## (110)-oriented Ge2 Pt1 surface (#58), t_film = 4.2 Å
r²SCAN results
surface energy: 1.03 J/m^2

## (110)-oriented In2 Sb1 Se1 surface (#123), t_film = 14.8 Å
r²SCAN+D4+SOC results
remark: doubtful
work function φ: 4.40 eV

## MnHfSb2 (P-3m1), (10-10) surface, 3.4 Å film
r²SCAN results
net spin moment: 0.73 μB/atom

## Nb1 Pd12 Ta1 Zn2 (#139)
r²SCAN results
cell volume per atom: 14.9 Å3/atom

## (10-10)-oriented Cu4 Ga1 Pd7 surface (#164), t_film = 11.0 Å
r²SCAN results
surface energy: 1.65 J/m^2

## HfNbAg (P4/nmm), (100) surface, 8.5 Å film
DFT-LDA results
work function φ: 3.97 eV

## Ca1 Hf3 N4 (#194), Zr_Hf center (site 1 of 2), 5.56% Zr doping
r²SCAN results
a: 3.231 angstrom
lattice parameter c: 21.71 angstrom
mean dopant–neighbour distance over the 6 closest atoms: 2.332 angstrom
change in cell volume per atom: 0.214 %

## Co1 Ni2 Pt1 (#119)
r²SCAN results
spin polarization near the Fermi level: -71.31 %
maximum local spin moment: 2.057 Bohr magnetons

## (10-10)-oriented Mg1 Ni1 Sc1 surface (#189), t_film = 6.1 Å
HSE results
remark: doubtful: it includes the strain energy of another functional's geometry
surface energy: 1.27 J/m^2

## Ga1 La2 Ru2 (#15)
MACE-MPA-0 (machine-learned potential) results
elastic Debye temperature θ_D: 193.0 K

## Hf1 N8 Nb5 Ta2 (#1), neutral Vac_N center (site 1 of 8), 32-atom host supercell, chemical potentials taken from the elemental phases
HSE results
remark: doubtful: it includes the strain energy of another functional's geometry
defect formation enthalpy ΔH_f: 2.84 eV

## TiPd7 (I4/mmm), (100) surface, 3.9 Å film
GGA-PBEsol results
density of electronic states g(E) within roughly 0.2 eV on either side of the Fermi level: 1.010 states/eV per atom

## (100)-oriented Al1 Bi1 O6 Sr2 surface (#87), t_film = 11.1 Å
EV93 results
VBM depth below vacuum: 5.12 eV

## Mo2 Re1 S1 Se5 (#8)
r²SCAN+D3(BJ) results
cell volume per atom: 19.8 Å3/atom

## CuSbF6 (P-31c), Zn substituting for Cu, 1 in 6
DFT-LDA results
remark: doubtful: it includes the strain energy of another functional's geometry
ΔE_sub: -2.66 eV

## Nb1 Ru6 Ta2 Ti3 (#99), neutral Vac_Ta center (next to 8 Ru, 4 Ta and 2 Ti), 24-atom host supercell
r²SCAN results
mean outward NN displacement Δr around the defect: -0.020 angstrom
maximum displacement of a host atom from its unrelaxed position: 0.084 angstrom